G0W0@r2SCAN (with r2SCAN's spin-orbit coupling added) gives rhombohedral F6 Ga3 Na1 O8 Se2 [R-3m] a calculated G0W0+SOC direct band gap of 7.35 eV and a calculated Eg,dir − Eg (G0W0+SOC) of 0.00 eV. G0W0@r2SCAN (with r2SCAN's spin-orbit coupling added) predicts that Ra3Ti2SnO9 [P-3m1] has a calculated G0W0+SOC direct band gap of 4.08 eV and a calculated Eg,dir − Eg (G0W0+SOC) of 0.07 eV. G0W0@r2SCAN (with r2SCAN's spin-orbit coupling added) gives hexagonal Hg1 Se2 W1 [P-6m2] a calculated G0W0+SOC direct band gap of 1.29 eV and a calculated Eg,dir − Eg (G0W0+SOC) of 0.15 eV. G0W0@r2SCAN (with r2SCAN's spin-orbit coupling added) gives BiScO4 [P2/c] a calculated G0W0+SOC direct band gap of 3.04 eV and a calculated Eg,dir − Eg (G0W0+SOC) of 0.06 eV. G0W0@r2SCAN gives tetragonal O5 V2 [P4/nmm] a calculated G0W0+SOC direct band gap of 2.84 eV and a calculated Eg,dir − Eg (G0W0+SOC) of 0.00 eV. G0W0@r2SCAN (with r2SCAN's spin-orbit coupling added) predicts that HgIn2Te3Se [P1] has a calculated G0W0+SOC direct band gap of 1.22 eV and a calculated Eg,dir − Eg (G0W0+SOC) of 0.00 eV. G0W0@r2SCAN (with r2SCAN's spin-orbit coupling added) gives rhombohedral Ga3 K1 P4 Zn1 [R3m] a calculated G0W0+SOC direct band gap of 1.67 eV and a calculated Eg,dir − Eg (G0W0+SOC) of 0.00 eV. G0W0@r2SCAN (with r2SCAN's spin-orbit coupling added) predicts that triclinic As3 Ga1 Hg1 Si5 [P1] has a calculated G0W0+SOC direct band gap of 1.90 eV and a calculated Eg,dir − Eg (G0W0+SOC) of 0.48 eV. G0W0@r2SCAN gives orthorhombic B2 Be1 C1 N4 [Pmn21] a calculated G0W0+SOC direct band gap of 7.98 eV and a calculated Eg,dir − Eg (G0W0+SOC) of 0.37 eV. G0W0@r2SCAN gives α-AlH3 a calculated G0W0+SOC direct band gap of 5.00 eV and a calculated Eg,dir − Eg (G0W0+SOC) of 0.13 eV. G0W0@r2SCAN (with r2SCAN's spin-orbit coupling added) gives monoclinic O8 Pb1 Sn3 [P2/m] a calculated G0W0+SOC direct band gap of 2.22 eV and a calculated Eg,dir − Eg (G0W0+SOC) of 0.00 eV. G0W0@r2SCAN (with r2SCAN's spin-orbit coupling added) gives trigonal Ag3 Te3 Y1 [P-31m] a calculated G0W0+SOC direct band gap of 1.63 eV and a calculated Eg,dir − Eg (G0W0+SOC) of 0.00 eV.